DFT results

| Compound | Symmetry | Method | E_vac − E_F [eV] |
|---|---|---|---|
| (30-31)-oriented Rh3W surface | P63/mmc | r²SCAN | 4.90 |